Within PBE+D3(BJ), ordered Hf0.75Zr0.25SSe (P3m1, trigonal) is found to have an average volume per atom of 22.9 Å³ per atom. Within PET-MAD-S 1.6 (machine-learned potential), ordered Sc0.5Al0.5N (R-3m, rhombohedral) is found to have a ΔEf of -1.80 eV atom⁻¹. Within DFT-PBE, ordered AlAs0.5P0.5 (R3m, rhombohedral) (+1.5% biaxial strain parallel to (11-20), zero out-of-plane strain) is found to have a theoretical minimum direct energy gap of 1.866 eV. Within DFT-PBEsol, ordered Sc0.5In0.5Co3N (P4/mmm, tetragonal) (under biaxial strain of -3% in the (001) plane) is found to have a unit-cell edge length a of 3.671 Å, a unit cell dimension c of 7.775 Å, a ρ of 8.581 g/cm3, a ⟨dNN⟩ of 2.009 Å, a min. Co–1NN distance of 1.836 Å and a longest Co–neighbour distance in the first coordination sphere of 1.964 Å. Within DFT-r2SCAN, ZnTiPt2 (Fm-3m, cubic) is found to have a density of states N(E) averaged over approximately EF ± 0.2 eV of 0.612 states/eV per atom and a mean Fermi velocity ⟨vF⟩ of 5.017 10⁵ m/s. SnZn2SeTe2 (Cm, monoclinic) was studied in DFT (LDA) (remark: doubtful: the gap is so narrow that the bands may be crossed or inverted), where its theoretical minimum direct energy gap equals 0.596 eV. Within DFT-r2SCAN, calcite-type iron(III) borate (remark: not the ground state) is found to have a largest local magnetic moment (spin contribution) of 4.028 μ_B. When it is measured, the ordered moment is 4.7 μB (for Fe, 77 K). Within DFT-PBE, WO3 (Pm-3m) (+0.5% biaxial strain in the (001) plane) is found to have a lowest q = 0 optical phonon frequency ν_opt (minus sign if imaginary) of -302.4 1/cm.